First-principles data

m-HfO2, interstitial Ru atom, spin magnetic moments of 2 and 1 μB in charge states +2 and +1, respectively by r2SCAN meta-GGA (remark: the spin is unsure) → generalized coordinate change ΔQ, charge states +2/+1 1.75 amu^½ Å, ΔR_max between charge states +2 and +1 0.08 angstrom